When MgCo4Zn3 [P4/mmm] is calculated with DFT (r2SCAN), the density of states within about 0.2 eV of the Fermi level is 0.702 states/eV per atom, the spin polarisation near the Fermi level is -58.36 % and the largest spin moment on one atom is 1.711 μB.
When InPt₆Co [P4/mmm] is calculated with MACE-MPA-0 (machine-learned potential) (remark: not the ground state), the formation energy is -0.2 eV per atom.
When C₁₄H₁₆Cl₂N₂O₆ [P1̄] is calculated with GW (G0W0@r2SCAN), the theoretical smallest direct gap is 4.171 eV.
When V2IrRh [Cmmm] is calculated with HISS, the density of states within about 0.2 eV of the Fermi level is 0.156 states/eV per atom.